* Cl-doped 2H-MoS2 (P63/mmc, 6.25% of S sites substituted, 2.3×10²¹ cm⁻³), no SOC, bulk layered, periodic neutral dopants at the undoped r2SCAN+rVV10 lattice constants, 3m site: TASK on r2SCAN+rVV10 geometries (remark: not checked against measurements; another form is close in energy, and other methods may prefer it; its carriers are neither clearly free nor bound; the conduction band edge is ill-defined) shift on doping of the fourth-lowest level into which the conduction band edge splits (majority spin) 0.031 eV, spectral weight of the fourth-lowest level into which the conduction band edge splits (majority spin) 13 %